| crystal | system | theory | remark | result |
|---|---|---|---|---|
| gas-phase reaction CH3NH2 → CH2NH2 + H | - | CCSD(T)//PBE0-D3(BJ) | not checked against measurements | ΔrH(298 K) 388.0 kJ mol⁻¹ |
| an isolated pair of neutral Rh and La atoms | lowest electronic state found, relative to the separate atoms | scalar-relativistic MP2 | not checked against measurements; less sure, as one determinant describes the pair poorly; far from CCSD(T), as second order isn't enough | interaction energy at a separation of 1.6 Å 5.468 eV; interaction energy at a separation of 1.8 Å -4.004 eV; interaction energy at a separation of 2 Å -7.159 eV |
| m-hafnia | defect pair of a lithium interstitial defect and nitrogen replacing oxygen, minimum-energy configuration at every charge state | hybrid DFT (HSE06) | the pair may not be bound; a charge isn't stable at this strain; not checked against measurements | change in defect formation energy at +2% biaxial strain in the (001) plane for charge state +2, with the Fermi level at the VBM -165 meV |
| bond scission of adsorbed C2H4 that gives CH2CH* and H* on ruthenium (10-11) | - | harmonic transition-state theory on optB88-vdW//rev-vdW-DF2 | the same calculation in rev-vdW-DF2 missed its lab check on barriers | log10 of the rate constant of the forward reaction in s⁻¹ at 200 °C 9.8; log10 of the rate constant of the forward reaction in s⁻¹ at 300 °C 10.3; log10 of the rate constant of the forward reaction in s⁻¹ at 400 °C 10.7; common logarithm of the rate constant of the back reaction in s⁻¹ per site, at 300 °C and unit coverages 7.4; log10 γ at 300 °C, γ = reaction probability per gas-surface collision 0.0 |
| alpha-aluminum oxide | oxygen divacancy, charge -1, spin 1/2, about Ci symmetry, nucleus: Al with 6 O at 1.84 to 1.98 Å, 5.52 Å from the atom with the most spin, mean of 2 alike | r2SCAN on HSE06 geometries | the isotropic part lacks core polarization | a_iso(²⁷Al) 17.1 MHz; axial hyperfine coupling constant b of ²⁷Al with A∥ = a + 2b 0.66 MHz |
| atomic chlorine on the bare Ti(0001) surface | 0.84 adsorbates per nm² | RPBE | the slab's magnetism is unchecked | minimum Cl-Ti distance between adsorbate Cl and surface Ti 2.54 Å |
| As + Te system (two neutral atoms in free space) | interaction energy as a fraction of the bare internuclear repulsion, lowest state identified | scalar-relativistic r2SCAN | not checked against measurements | screening function at an interatomic distance of 0.3 Å 0.124; screening function at an interatomic distance of 0.35 Å 0.0980; screening function at an interatomic distance of 0.45 Å 0.0625; screening function at an interatomic distance of 0.5 Å 0.0501; screening function at an interatomic distance of 0.6 Å 0.0339; screening function at an interatomic distance of 0.7 Å 0.0237 |
| reaction 7/12 WSi2(s) + SiH3N(CH3)2(g) → 1/4 Si3N4(s) + 17/12 SiC(s) + 7/12 WC(s) + 9/2 H2(g) | - | RPBE//rev-vdW-DF2 | not checked against measurements | ΔE_elec of reaction -0.40 eV; reaction free energy ΔG(T = 200 °C, pi = 1 bar for each gas) -2.67 eV; reaction free energy ΔG(T = 300 °C, pi = 1 bar for each gas) -3.00 eV; reaction free energy ΔG(T = 400 °C, pi = 1 bar for each gas) -3.33 eV |